First-principles data

Q: What does Stillinger-Weber (force field) give for a 2D slab of ordered MoS₀.₅Se₁.₅ (biaxially strained in plane by +0.75%) (remark: without LO-TO splitting)?
A: The maximum zone-center phonon frequency (no LO-TO splitting) is 468 cm⁻¹.

Task: estimate the DFT-PBE result for a 2D slab of iron(II) selenide (biaxially strained in plane by -1.6%) (remark: doubtful).
Answer: work function 4.29 eV

In experiments on Mo2N (phase not stated), the band gap is 0 eV (a metal, no gap).
Q: What does PBE+D3(BJ) give for dimolybdenum nitride (space group R3̄m, #166)?
A: The computed band-gap energy is 0.00 eV.

Q: What does Stillinger-Weber (force field) give for ordered Cd₀.₇₅Hg₀.₂₅Te (space group P3m1, #156) ((0001) in-plane biaxial strain of +1%, no out-of-plane cell relaxation)?
A: The energy relative to the unstrained structure is 2.086 meV per atom and the average in-plane stress (tensile positive) is 0.967 GPa.

Task: estimate the PBE+U result for MgMnSe2 (space group P-4m2).
Answer: computed band-gap energy 2.50 eV

Task: estimate the CHGNet 0.3.0 (machine-learned potential) result for β-quartz silica ([0001] axis strained uniaxially by +0.5%).
Answer: energy relative to the unstrained structure 0.088 meV per atom and σ_uniaxial (tensile > 0) 0.398 GPa

Q: What does DFT-PBEsol give for BAlSbAs (space group Cm, #8)?
A: The ΔHf is 0.16 eV per atom.

Task: estimate the DFT-PBEsol result for a 2D slab of indium monosulfide (-1.5% in-plane uniaxial strain perpendicular to the shortest lattice vector) (remark: doubtful).
Answer: reciprocal of the direction-averaged inverse hole effective mass 4.185 mₑ

Task: estimate the DFT-PBEsol result for Cs₄BaBr₆ (space group R3̄c, #167) ([112̄0] axis strained by +3.6%, remaining dimensions unchanged) (remark: doubtful).
Answer: reciprocal of the direction-averaged inverse hole effective mass 1.633 mₑ

Task: estimate the PET-MAD-S 1.6 (machine-learned potential) result for ordered Hf₀.₅Ti₀.₅O₂ (space group Pmmm, #47) (-1% (001) biaxial strain).
Answer: energy relative to the unstrained structure 4.381 meV per atom and average in-plane stress (tensile positive) -6.208 GPa

Task: estimate the PET-MAD-S 1.6+D3(BJ) (machine-learned potential) result for CuGaW₂O₈ (space group P2, #3) (+1.5% (001) biaxial strain).
Answer: energy relative to the unstrained structure 3.282 meV per atom and average in-plane stress (tensile positive) 3.199 GPa

Q: What does AM05 give for hcp iron (space group P6₃/mmc, #194) ([112̄0] axis strained uniaxially by -1.5%) (remark: doubtful)?
A: The density of electronic states g(E) within roughly 0.2 eV on either side of the Fermi level is 1.241 states/eV per atom and the average band velocity magnitude at EF is 3.657 10⁵ m/s.

Task: estimate the PET-OMAD-S (machine-learned potential) result for a 2D slab of GeGaSbTe₄ (biaxially strained in plane by +3.6%).
Answer: energy relative to the unstrained structure 14.45 meV per atom and average in-plane stress (tensile positive) 2.962 N/m

Task: estimate the DFT-PBE result for rutile niobium dioxide (keeping the HfO₂ lattice).
Answer: average nearest-neighbor distance 2.071 Å and mean Nb-site bond distance (CN = 6) 2.099 Å

Q: What does DFT (LDA) give for ordered Sn₀.₅Ge₀.₅S (space group Pm, #6) (remark: without LO-TO splitting)?
A: The maximum zone-center phonon frequency (no LO-TO splitting) is 274 cm⁻¹.

Q: What does DFT-PBEsol give for Cs₂PdI₆ (space group I4/mmm, #139) (-1% (001) biaxial strain)?
A: The lowest optical phonon frequency at Γ (imaginary shown as negative) is 12.81 cm⁻¹.